Calculated properties

| Crystal | Space group | System | Method | Remark | Conduction-band effective mass [mₑ] |
|---|---|---|---|---|---|
| LuRhF₆ | R3̄ | - | rev-vdW-DF2 | doubtful | 2.10 |
| KAgZrF₆ | P312 | - | hybrid DFT (HSE06) | - | 0.73 |
| RbTl3Si2Se6 | P1 | - | SG4 | doubtful | 0.52 |
| BeCd₃TeS₃ | R3m | - | PBEsol+D3(BJ) | - | 0.14 |
| MgCdSSe | P3m1 | under 1.5 GPa pressure | WC | - | 0.16 |
| Ba₃Ca₂Bi₂O₂ | P4̄m2 | - | DFT (r2SCAN) | - | 0.24 |
| Na₃CrH₆ | R3̄ | - | AK13 | - | 1.28 |
| Na2RaSiS4 | I-42m | - | DFT (r2SCAN) | - | 0.49 |
| AlInGa₂O₆ | Cm | - | SCAN | - | 0.27 |
| thallium lead iodide (TlPbI₃) | I4/mcm | - | DFT-LDA | - | 0.17 |
| Ba₂HFCl₂ | P4̄m2 | - | optB88-vdW | - | 0.64 |
| In2Al5Sb7 | R3m | - | hybrid DFT (HSE06) | - | 0.18 |
| Tl₂Pb₂S₃ | C2/m | - | BEEF-vdW | - | 0.25 |
| Zn₆S₃Se₂Te | R3m | - | DFT (PBEsol) | doubtful: the gap is so narrow that the bands may be inverted | 0.12 |
| Cs5AgI4 | I4/mmm | - | r2SCAN-L | - | 0.54 |
| Al₅P₂Sb₃ | R3m | - | DFT (PBEsol) | - | 0.15 |
| Sr₂Mn₂OSe₂F₂ | I4/mmm | - | DFT (r2SCAN) | - | 0.83 |
| Mg₂Cd₄Se₅Te | P3m1 | - | vdW-DF | - | 0.10 |
| SiGe₃N₄O₂ | P1 | - | DFT (r2SCAN) | - | 0.37 |
| Cs₂MnF₂Cl₄ | I4/mmm | - | DFT (PBEsol) | - | 1.22 |
| Sr₂Se₃ | I4₁md | - | hybrid DFT (HSE06) | - | 0.39 |
| Ca₄PAsO | I4mm | - | mBEEF | - | 0.35 |
| LiZrRhSn | F4̄3m | - | MVS | - | 2.39 |
| CsPbBiF6 | P312 | - | TASK | - | 1.02 |